First-principles data

Compound  Case  Functional  Remark  Conduction band minimum at K relative to the top vacuum level [eV]  Projected weight of the lowest-energy conduction band state on layer 1 from the bottom [%]  Projected weight of the lowest-energy conduction band state on layer 2 from the bottom [%]  Projected weight of the lowest-energy conduction band state on layer 3 from the bottom [%]  Projected weight of the lowest-energy conduction band state on layer 4 from the bottom [%]  Projected weight of the lowest-energy conduction band state on layer 5 from the bottom [%]
5-layer stack of WS2 in AbA CaC AbA BaB AcA stacking  stacking listed bottom to top, anions in uppercase  HSE06 on r²SCAN+rVV10 geometries  not checked against measurements  -3.901  0.00  100  0.00  0.00  0.00